Computed values

Formula & Symmetry & System & Functional & Result \\
\hline
ZrPb & Cmcm & - & r2SCAN+SOC & calculated energy band gap 0.00 eV \\
zinc rhodium silicide ZnRhSi₂ & P4/nmm & uniaxial strain ε = +3% along [010] & r²SCAN & electronic DOS in a window of about ±0.2 eV centered on the Fermi energy 0.283 states/eV per atom; elastic strain energy 4.420 meV/atom; stress along the uniaxial loading direction (positive for tension) 2.924 GPa \\